Computed values

We ran r2SCAN on cleavage through a sheet of Zn on Ir sites in the (111) plane of Ir (Fm-3m, cubic) (Zn coverage 3.91 atoms nm⁻² or 1 per 4 primitive 1×1 cells, no net cell charge, cleavage through a 2.22 Å interlayer gap) (remark: not checked against measurements) and found that its relaxed work of separation W_sep (both surfaces combined) is 4.88 J/m².
When cleavage on the (101) plane of TiAl3 (I4/mmm) (D022 structure, with a stepped cut in a cell of 5.06 × 7.40 Å at 73°) is calculated with RPBE on rescaled r2SCAN geometries (remark: not checked against measurements; may be of another magnetic state), the Griffith work of fracture after relaxation (both fracture surfaces together, lowest-energy structure identified by r2SCAN) is 3.23 J/m².
When cleavage through a sheet of W on Ru sites in the (0001) plane of Ru (P6_3/mmc, hexagonal) (W coverage 3.95 atoms nm⁻² or 1 per 4 primitive 1×1 cells, no net cell charge, cleavage through a 2.13 Å interlayer gap) is calculated with RPBE on rescaled r2SCAN geometries (remark: not checked against measurements), the relaxed work of separation W_sep (both surfaces combined) is 5.00 J/m².
When cleavage on the (310) plane of Si (Fd-3m) (a cut that shares one atomic plane's atoms between the two sides) is calculated with r2SCAN (remark: not checked against measurements), the Griffith work of fracture after relaxation in a 1×1 in-plane cell (both fracture surfaces together) is 3.34 J/m².
When cleavage on the (100) plane of BeTe (F-43m) (cut between atomic planes 1.42 Å apart, with Be outermost on one side and Te on the other) is calculated with r2SCAN (remark: not checked against measurements; the clean faces are a reconstruction, which may need heat to form; may depend on the slab's thickness), the Griffith work of fracture after relaxation in a 1×1 in-plane cell (both fracture surfaces together) is 3.30 J/m².
When cleavage on the (111) plane of TiO2 (P42/mnm) (rutile-type structure, a corrugated cut whose sides interlock by 0.24 Å, with O outermost on both sides) is calculated with HSE06 on r2SCAN geometries (remark: not checked against measurements; may depend on the slab's thickness; the clean faces are a reconstruction, which may need heat to form), the Griffith work of fracture after relaxation in a 1×1 in-plane cell (both fracture surfaces together) is 2.20 J/m².
We ran r2SCAN on cleavage on the (0001) plane of Mg (P6_3/mmc, hexagonal) (cut across the 2.57 Å interlayer gap) (remark: not checked against measurements) and found that its Griffith work of fracture after relaxation in a 1×1 in-plane cell (both fracture surfaces together) is 1.217 J/m², its unrelaxed work of separation (both surfaces combined) is 1.22 J/m², its critical cleavage stress σc for rigid separation is 7.74 GPa, its crack opening at the maximum of the traction–separation curve is 0.64 angstrom and its unrelaxed work of separation per bond broken is 0.22 eV.